Bi2OS2 [P4/nmm] by optB86b-vdW → average volume per atom 21.9 A^3/atom
Sr2NI [R-3m, No. 166] by HSE06 → calculated minimum direct band gap 2.84 eV
YCa2KO4 [Cmmm, No. 65], gap: G0W0 by the Bethe-Salpeter equation (on r²SCAN's bands) → Bethe-Salpeter binding energy E_b of the first singlet exciton 0.571 eV, singlet–triplet energy gap ΔE_ST 61.2 meV
W2TcAsSe5 [Cm] by HSE06 → calculated minimum direct band gap 1.65 eV
SnBaS2 [R-3m, No. 166] by G0W0 from r²SCAN (with r²SCAN's spin-orbit coupling added) → calculated direct bandgap E_g,dir (G0W0 with SOC) 2.19 eV, calculated G0W0+SOC direct–fundamental gap difference 0.03 eV
K2Te2Se [Immm, No. 71] by r²SCAN+rVV10 → calculated minimum direct band gap 1.05 eV
TlPdCsAs2 [Cmcm, No. 63], start: r²SCAN by GW (G0W0 from r²SCAN) → calculated VBM–CBM gap 0.97 eV
LiSn2 [I41/amd] by r²SCAN → mass density 5.75 g/cm3, energy above the lowest-energy combination of other phases 107 meV per atom, cohesive energy of the solid 2.81 eV/atom, density of states at the Fermi energy 0.41 per eV per atom
MoWO6 [P21/m, No. 11] by HSE06 → calculated VBM–CBM gap 0.00 eV
BaMgF4 [Cmc21] by HSE06, on the structure from r²SCAN, of the electrons alone, at long wavelengths → refractive index n (HSE06) 1.473, optical birefringence from the HSE06 hybrid functional 0.028; vs measured: refractive index = 1.4724 (at 589 nm, greatest principal value)
GaBiO3 [Cm, No. 8] by r²SCAN → average volume per atom 13.0 A^3/atom
CaSrIBr3 [Pc, No. 7] by r²SCAN+rVV10 → ε(0) 8.6
In2Cd [I4/mmm, No. 139] by r²SCAN → formation energy per atom 0.02 eV/atom
LuSiI [P-3m1] by r²SCAN+rVV10, from the optical spectrum → plasma frequency of the Drude term 4.08 eV
CaLiP [P63/mmc, No. 194] by r²SCAN+rVV10 → formation energy per atom -1.18 eV/atom
GeS [R3m, No. 160] by HSE06 → calculated VBM–CBM gap 1.92 eV; vs measured: GeS (Pnma): band gap = 1.8 eV (300 K)